When the (10-10) surface of Sr2Ni3 (space group P-3m1) (3.5 Å film) is calculated with WC, the calculated bandgap energy is 0.00 eV.

When Zr3PtNi2Zn3 (space group P31m) is calculated with r2SCAN+rVV10, the density of states N(E) averaged over approximately E_F ± 0.4 eV is 0.655 states/eV per atom.

When Ta substituting for Mo in W3MoSe4Te4 (space group P-6m2) (1 in 4) is calculated with optB88-vdW (remark: doubtful: it includes the strain energy of another functional's geometry), the energy of substitution is -0.70 eV.

When the In2HfCl2Br4(001) surface (space group C2/m, monoclinic) (11.9 Å thick layer) is calculated with HSE06, the calculated smallest valence-to-conduction band gap at the same k-point is 3.918 eV.

We ran optB88-vdW on the intermetallic FeCu8(100) surface (space group I4/mmm, tetragonal) (7.6 Å thick layer) (remark: not the ground state; doubtful: it includes the strain energy of another functional's geometry) and found that its specific surface energy is 2.10 J/m^2.

When Zr substituting for Hf in HfMoFe4 (space group F-43m) (1 in 4) is calculated with HSE06 (remark: doubtful: it includes the strain energy of another functional's geometry), the energy of substitution is 0.12 eV.

When the (0001) surface of La2Pd6B (space group R-3m) (20.5 Å film) is calculated with r2SCAN+SOC, the work function is 3.79 eV.

When a neutral As-on-P antisite (site 1 of 6) in Ga3Al5P6As2 (space group Pm) (32-atom cell) is calculated with r2SCAN, the mean outward displacement of first-shell atoms from the defect site is 0.059 Å and the largest atomic shift in the host crystal is 0.064 Å.

When a neutral Co-on-Al antisite in Y3CoAl3Si2 (space group P31m) (27-atom cell, from the pure elements) is calculated with PBEsol, the formation energy E_f is 1.20 eV.

We ran PBEsol on CdSnP2 chalcopyrite and found that its c44 is 41.04 GPa, its ν_VRH is 0.299, its longitudinal wave velocity of the polycrystalline aggregate is 4.659 km/s, its polycrystalline transverse sound velocity is 2.494 km/s and its Debye temperature derived from elastic moduli is 283.3 K. In experiments on it, the Debye temperature is 264 K (chalcopyrite).

When Ba2TiMnSe6 (barium titanium manganese selenide) (space group P-3m1, trigonal) is calculated with optB88-vdW, the density of states N(E) averaged over approximately E_F ± 0.4 eV is 0.397 states/eV per atom, the spin polarisation in the vicinity of the Fermi level is 2.96 % and the maximum local spin moment is 2.782 Bohr magnetons.

We ran HSE06 on intermetallic TaCo2Ni (space group R-3m, rhombohedral) and found that its density of states N(E) averaged over approximately E_F ± 0.4 eV is 0.440 states/eV per atom.

When a neutral silver-on-lanthanum antisite (next to 3 Ag and 4 Ni) in intermetallic La2NiAg (space group P2_1/m, monoclinic) (simulation box of 32 atoms) is calculated with SG4, the density of states N(E) averaged over approximately E_F ± 0.4 eV is 0.872 states/eV per atom.

When a neutral manganese monovacancy in Mn2SCl2 (space group C2/m, monoclinic) (simulation box of 30 atoms) is calculated with LDA, the net μ_spin per cell is 3 Bohr magnetons and the maximum local spin moment is 4.617 Bohr magnetons.

We ran PBEsol on the ordered InSe0.5S0.5(100) surface (space group P2/m, monoclinic) (18.5 Å thick layer) (remark: doubtful) and found that its work function is 5.19 eV.

We ran r2SCAN on SrMg2CrN4 (strontium magnesium chromium nitride) (space group Pmn2_1, orthorhombic) (remark: doubtful) and found that its conduction-band effective mass is 2.47 m_e.

When the (110) surface of AgCu6 (space group Immm) (6.3 Å film) is calculated with LDA, the work function is 5.12 eV.

We ran HISS on Ca4Mg2Co3Rh (space group C2) (remark: doubtful) and found that its mixing enthalpy with respect to Immm Ca2MgRh2 and Immm Ca2MgCo2 is -37.24 meV atom⁻¹.

We ran HSE06 on tin incorporated on the aluminum sublattice (3-fold site) in intermetallic Ba2Al (space group P-62m, hexagonal) (11.1% Sn-doped) and found that its density of states N(E) averaged over approximately E_F ± 0.4 eV is 0.918 states/eV per atom.

We ran LDA on SnHgSe2 (tin mercury selenide) (space group R3m, rhombohedral) (remark: doubtful: it includes the strain energy of another functional's geometry) and found that its formation energy per atom is -0.16 eV/atom.

When W2C (tungsten carbide) (space group Pbcn, orthorhombic) is calculated with HISS, the density of states N(E) averaged over approximately E_F ± 0.4 eV is 0.362 states/eV per atom.

We ran PBEsol on the (11-20) surface plane of IrB3 (iridium boride) (space group P6_3/mmc, hexagonal) (7.3 Å thick layer) and found that its specific surface energy is 2.25 J/m^2.

We ran HSE06 on copper incorporated on the magnesium sublattice (10-fold site) in intermetallic BaMg9Al3 (space group C2/m, monoclinic) (sublattice concentration 1/36) (remark: doubtful) and found that its energy of substitution is -0.13 eV.

We ran PBEsol on the (010) surface plane of KSnH (potassium tin hydride) (space group P2_1/m, monoclinic) (11.4 Å thick layer) and found that its E_vac − E_CBM is 2.67 eV.

When the (11-20) surface plane of YSc2N (yttrium scandium nitride) (space group R-3m, rhombohedral) (9.7 Å thick layer) is calculated with LDA, the density of states N(E) averaged over approximately E_F ± 0.2 eV is 1.069 states/eV per atom.

When a neutral zinc-on-rhodium antisite in intermetallic RhCu2Zn5 (space group C2/m, monoclinic) (vs. pure elements, 32 atoms/cell) is calculated with r2SCAN+D3(BJ)-ATM, the formation energy E_f is 1.68 eV.

When a neutral indium monovacancy in intermetallic Mn2Pd4InSn (space group R-3m, rhombohedral) (simulation box of 32 atoms) is calculated with PBEsol+DMFT, the maximum PM-phase persistent d-shell moment is 4.030 Bohr magnetons and the max. instantaneous d moment is 4.106 Bohr magnetons.

When RbIrTe2 (rubidium iridium telluride) (space group R-3m, rhombohedral) is calculated with PET-OMAD-S (machine-learned potential), the B_0 is 48 GPa.

We ran SevenNet-l3i5 (machine-learned potential) on a neutral oxygen monovacancy in LaIrSbO6 (space group P312, trigonal) (vs. pure elements, 27 atoms/cell) and found that its formation energy E_f is 3.25 eV.

We ran B3PW91 on ordered Hf0.25Zr0.75O2 (space group P422, tetragonal) (remark: doubtful: it includes the strain energy of another functional's geometry) and found that its mixing enthalpy with respect to P4/nbm ZrO2 and P4/nbm HfO2 is 2.119 meV atom⁻¹.

We ran r2SCAN+rVV10 on a neutral Po interstitial in Pb2Bi2S3Po2 (space group P-3m1) (36-atom cell) and found that its largest atomic shift in the host crystal is 0.552 Å.

When the (001) surface plane of BiGaO3 (bismuth gallium oxide) (space group P2_1/c, monoclinic) (3.8 Å thick layer) is calculated with HISS+SOC, the E_vac − E_CBM is 2.24 eV.